{"formula": "monoclinic Pb4SeS2", "sg": "C2/m, no. 12", "xc": "HISS", "remark": "doubtful: it includes the strain energy of another functional's geometry", "ΔE_mix vs. R-3m Pb4S3 and R-3m Pb4Se3 [meV/atom]": 1.062}